At the DFT (r2SCAN) level, intermetallic YPd<sub>9</sub>Au<sub>2</sub> (#123) shows a bulk resistivity times mean free path along the axis where the product is largest of 13.0 ×10⁻¹⁶ Ω m².

According to r2SCAN+rVV10, Cs4PdP2S8 (P-1) has a shear modulus of 8.6 GPa, a Young's modulus of elasticity of 21.9 GPa, a ν of 0.27, a calculated density of 3.54 g/cm³, a bulk modulus of elasticity of 15.0 GPa and an A^U of 1.2.

At the r2SCAN+rVV10 level, AgHf4Te8 (F-43m) shows a Re ε<sub>r</sub> at 633 nm wavelength of 7.3 and an imaginary part of the dielectric constant at a wavelength of 633 nm of 15.

At the r2SCAN+rVV10 level, RbTmCl<sub>4</sub> (rubidium thulium chloride) (#15) shows a V<sub>zz</sub>(Rb) of -3.51 ×10²¹ V/m², an asymmetry parameter η of the Rb EFG tensor of 0.26, a Rb quadrupolar coupling constant C<sub>Q</sub> (absolute value) of 11.3 MHz and a frequency of the uppermost Rb NQR line of 5.73 MHz.

According to DFT (r2SCAN), MnPtZnGa (I-4m2) has a Mn 3d PDOS per atom integrated over occupied states of 5.7, a centre of gravity of the occupied Mn 3d states with respect to the Fermi energy of -3.20 eV, a Pt 5d PDOS per atom integrated over occupied states of 9.1, a centre of gravity of the occupied Pt 5d states with respect to the Fermi energy of -4.08 eV, a Zn 3d PDOS per atom integrated over occupied states of 10 and a centre of gravity of the occupied Zn 3d states with respect to the Fermi energy of -7.90 eV.

At the DFT (r2SCAN) level, IrCuZn2 (P4/mmm) shows a formation energy per atom of -0.2 eV/atom.

At the DFT (r2SCAN) level, intermetallic Zr<sub>3</sub>Pd<sub>2</sub>Zn<sub>9</sub> (#71) shows a Zr-4d N(E<sub>F</sub>) per eV per Zr atom of 0.98, a Pd-4d N(E<sub>F</sub>) per eV per Pd atom of 0.15 and a Zn-3d N(E<sub>F</sub>) per eV per Zn atom of 0.010.

According to DFT (r2SCAN), Sr<sub>2</sub>AlGe<sub>3</sub> (strontium aluminum germanide) (#62) has an Al 3p PDOS per atom integrated over occupied states of 2.0, a centre of gravity of the occupied Al 3p states with respect to the Fermi energy of -3.95 eV, a Ge 4s PDOS per atom integrated over occupied states of 1.5, a centre of gravity of the occupied Ge 4s states with respect to the Fermi energy of -8.40 eV, a Ge 4p PDOS per atom integrated over occupied states of 3.4 and a centre of gravity of the occupied Ge 4p states with respect to the Fermi energy of -2.38 eV.

At the r2SCAN+U level, MoP<sub>4</sub>O<sub>12</sub> (#2) shows a V<sub>zz</sub>(Mo) of -11.5 ×10²¹ V/m², an asymmetry parameter η of the Mo EFG tensor of 0.73, a Mo quadrupolar coupling constant C<sub>Q</sub> (absolute value) of 6.10 MHz and a frequency of the uppermost Mo NQR line of 1.69 MHz.

At the DFT (r2SCAN) level, ZrZn<sub>2</sub>Ge (zirconium zinc germanide) (#139) shows a density of states at the Fermi level of 0.33 per eV per atom.

At the r2SCAN shifted to the HSE06 gap level, GdRhTe (gadolinium rhodium telluride) (#216) shows a refractive index extrapolated to infinite wavelength of 3.72, an ε<sub>inf</sub> of 13.8, a real refractive index (589 nm) of 4.20, a direct optical absorption onset E<sub>onset</sub> at 1 μm⁻¹ of 1.11 eV, a calculated blueshift of the absorption onset from the bandgap of 0.32 eV and a direct optical absorption onset E<sub>onset</sub> at 10 μm⁻¹ of 1.65 eV.

At the r2SCAN+rVV10 level, KTl<sub>2</sub>VSe<sub>4</sub> (potassium thallium vanadium selenide) (#121) shows a V<sub>zz</sub>(V) of 2.58 ×10²¹ V/m², an asymmetry parameter η of the V EFG tensor of 0.00, a V quadrupolar coupling constant C<sub>Q</sub> (absolute value) of 3.24 MHz, a frequency of the uppermost V NQR line of 0.695 MHz, a V<sub>zz</sub>(Se) of -5.79 ×10²¹ V/m² and an asymmetry parameter η of the Se EFG tensor of 0.97.

At the DFT (r2SCAN) level, Ba2PtAuIn4 (Amm2) shows an interband ε<sub>2</sub> at 3 eV of 12 and an interband ε<sub>2</sub> at 5 eV of 4.8.

According to r2SCAN+rVV10, Y<sub>4</sub>AsPTe<sub>2</sub> (#10) has an average interband ε₂ between 800 and 2500 nm of 3.9.

At the DFT (r2SCAN) level, intermetallic BaCa<sub>4</sub>Au<sub>5</sub> (#123) shows a closest Ca–Au contact distance of 3.09 angstrom and a closest Ba–Au contact distance of 3.43 angstrom.

According to DFT (r2SCAN), TaNiB3 (Cmcm) has a bare conduction-electron plasma energy E<sub>p</sub> of 3.87 eV, a lowest of the three principal unscreened plasma energies of 3.61 eV, a lowest plasmon energy ħω_pl of 23.88 eV, a fraction of incident sunlight absorbed by an opaque specimen of 43 %, a VLT (10 nm film) of 20 % and a width of the energy range where the principal components of Re ε differ in sign of 0.00 eV.